Computed values

Task: estimate the r²SCAN result for LaPd2As2 (P4/nmm).
Answer: mean atomic volume 19.7 Å³/atom

Task: estimate the r2SCAN+U+rVV10 shifted to the HSE06 gap result for Rb3CrBr6 (R-3c).
Answer: direct absorption onset at α = 1 μm⁻¹ 3.33 eV, calculated absorption onset energy minus bandgap 0.18 eV, direct absorption onset at α = 10 μm⁻¹ 3.55 eV, direct contribution to the absorption coefficient at 589 nm 0.00 per μm and limiting efficiency of a 0.5-micrometre-thick solar cell based on the direct absorption spectrum 2.1 %

Task: estimate the r2SCAN+rVV10 result for Rb2CaInBr5 (Cmc21).
Answer: In NQCC (absolute value) 127 MHz and highest NQR transition frequency for In 21.2 MHz

Task: estimate the r²SCAN result for Hf3Zr4P8 (C2/m).
Answer: product of resistivity and electron mean free path along the least favourable axis 15.2 ×10⁻¹⁶ Ω m²

Q: What does r2SCAN+rVV10 give for aluminium oxychloride (AlOCl) (Pca21)?
A: The hole effective mass along the a axis is 1.5 m_0, the mh* (∥ c) is 2.2 m_0 and the hole effective mass along [010] is 7.0 m_0.

Task: estimate the r2SCAN shifted to the HSE06 gap result for Ba2InAlO5 (P63/mmc).
Answer: long-wavelength index of refraction 1.84, ε_inf 3.40, real part of the complex refractive index at 589 nm 1.88, long-wavelength refractive-index anisotropy 0.046, optical birefringence at 589 nm 0.050 and Vd 35

Q: What does r2SCAN+rVV10 give for YGaI (P-3m1)?
A: The interband contribution to ε2 at 3 eV is 7.2 and the interband contribution to ε2 at 5 eV is 5.3.

Task: estimate the HSE result for Tb2CdGe2 (P4/mbm) (remark: 4f levels left out).
Answer: calculated energy band gap 0.00 eV